ordered In0.5Ga0.5P0.5Sb0.5 [P2221, #17] by DFT (PBEsol) => volume 26.8 Å³ per atom
Ag2TeI6 [R-3, #148] by r2SCAN+D3(BJ) => volume 35.7 Å³ per atom